DFT results

We ran DFT-r2SCAN on GaBPSb (space group P3m1) and found that its unit cell dimension a is 3.757 Å and its c is 6.288 Å. When a F(O) center in Y4O (space group Pm-3m) (1 out of 8) is calculated with HISS, the density of states within about 0.4 eV of the Fermi energy is 1.085 states/eV per atom. When ScAu5 (space group P-62m) is calculated with DFT-PBEsol, the formation energy is -0.42 eV atom⁻¹. We ran DFT-HSE06 on a Hf(Zr) center in Zr4RhGe (space group I422) (1 out of 16) and found that its substitution energy is 0.09 eV. We ran DFT-r2SCAN on a Se(S) center in KInS (space group Cmcm) (1 out of 12) and found that its unit cell dimension a is 3.970 Å, its unit-cell edge length b is 14.91 Å, its c is 6.085 Å, its ⟨dNN⟩ (dopant site, 2-fold coordination) is 2.709 Å and its relative change in mean atomic volume is 0.924 %. We ran DFT-HSE06 on an In(Zn) center in Mg2ZnAs2 (space group P3m1) (1 out of 6) and found that its theoretical largest Eg near the Fermi energy is 0.932 eV and its theoretical occupied-unoccupied gap is 0.000 eV. We ran r2SCAN+D3(BJ) on Sn3S2SeTe3 (space group R3) and found that its density of states within about 0.4 eV of the Fermi energy is 0.236 states/eV per atom. When a Hf(Ti) center (12-fold site) in Ti4Ga2AlGe5 (space group C2) (1 out of 16) is calculated with DFT-r2SCAN, the substitution energy is -0.25 eV.